DFT (r2SCAN) run on SrO in Fm-3m, decohesion between adjacent (211) planes, cut between atomic planes 1.05 Å apart, with Sr and O outermost on both sides finished: normal traction Tn at rigid opening δ = 0.15 Å = 8.83 GPa, normal traction Tn at rigid opening δ = 0.3 Å = 15.0 GPa, normal traction Tn at rigid opening δ = 0.45 Å = 19.2 GPa, normal traction Tn at rigid opening δ = 0.6 Å = 21.6 GPa, normal traction Tn at rigid opening δ = 0.8 Å = 23.0 GPa, normal traction Tn at rigid opening δ = 0.87 Å = 23.1 GPa